DFT results

[AFQMC] BaMgC2O6 (R-3): cohesive energy = 5.833 eV/atom
[AFQMC] KBaAs (#216): cohesive energy = 2.814 eV/atom
[AFQMC] tetragonal silicon disulfide (#122): cohesive energy = 4.365 eV/atom [measured: SiS2 (Ibam): cohesive energy = 4.21 eV per atom (heats of formation)]
[AFQMC] Al3B2As5 (#44): cohesive energy = 4.035 eV/atom
[AFQMC] CaSO2 (#41): cohesive energy = 4.553 eV/atom
[AFQMC] Sr2AsCl (#166): cohesive energy = 3.811 eV/atom
[AFQMC] Ba2SbBr (#166): cohesive energy = 3.771 eV/atom
[AFQMC] ordered SrSe0.5Te0.5 (#166): cohesive energy = 4.250 eV/atom
[AFQMC] Li2GaBS4 (#82): cohesive energy = 4.123 eV/atom
[AFQMC] Na4H2O2BrCl (Pm): cohesive energy = 3.420 eV/atom
[AFQMC] magnesium sulphate (MgSO4) (#82): cohesive energy = 4.661 eV/atom [measured: MgSO4 (phase not stated): cohesive energy = 2708.1 kJ/mol (298.15 K, atomisation enthalpy at 298 K)]
[AFQMC] CuSiBiS (R3m): cohesive energy = 3.621 eV/atom